With r2SCAN meta-GGA, we obtain for TiCu4Au (F-43m, no. 216) (remark: metallic, and in good metals electrons carry most of the heat) a B/G ratio of 2.27, a P-wave velocity VP of 5.03 km s⁻¹, a transverse elastic wave velocity vt of 2.65 km s⁻¹, an average sound velocity of 2.96 km s⁻¹, a θD of 375 K and a glass limit of κ_lat of 1.0 W/m·K. With r2SCAN meta-GGA, we obtain for MgZr3PdPt2In2 (Amm2, no. 38) (remark: metallic, and in good metals electrons carry most of the heat) a B/G ratio of 2.59, a P-wave velocity VP of 4.57 km s⁻¹, a transverse elastic wave velocity vt of 2.31 km s⁻¹, an average sound velocity of 2.59 km s⁻¹, a θD of 287 K and a glass limit of κ_lat of 0.71 W/m·K. Calculations on Pr3Si2O7Cl3 (P21, no. 4) with r2SCAN meta-GGA yield a B/G ratio of 1.94, a P-wave velocity VP of 5.65 km s⁻¹, a transverse elastic wave velocity vt of 3.12 km s⁻¹, an average sound velocity of 3.48 km s⁻¹, a θD of 411 K and a glass limit of κ_lat of 1.0 W/m·K. Calculations on BaSrRu2O8 (R-3, no. 148) with r2SCAN meta-GGA yield a B/G ratio of 3.06, a P-wave velocity VP of 3.69 km s⁻¹, a transverse elastic wave velocity vt of 1.76 km s⁻¹, an average sound velocity of 1.98 km s⁻¹, a θD of 233 K and a glass limit of κ_lat of 0.62 W/m·K.